We ran DFT (LDA) on C₁₂H₄N₄S₃ (Pna2₁, #33) (at 1.5 GPa) and found that its theoretical minimum direct energy gap is 1.218 eV.